Computed values

Q: What does r2SCAN+rVV10 give for the ligand transfer F* + SiHCl(CH3)2 → Cl* + SiHF(CH3)2, which hands Cl to a top Sn atom (originally bonded to 5 O and 1 F) on fluorinated rutile SnO2(110), with 9.3 F per nm² (1.29 nm² cell) (remark: sensitive to the slab's thickness)?
A: The Cl-Sn distance at the transition state (a bond that the reaction forms) is 2.56 Å, the Si-F distance at the transition state (a bond that the reaction forms) is 1.94 Å, the Si-Cl distance at the transition state (a bond that the reaction breaks) is 2.39 Å, the F-Sn distance at the transition state (a bond that the reaction breaks) is 2.13 Å and the lower bound on the transition state's imaginary frequency is 141 cm-1.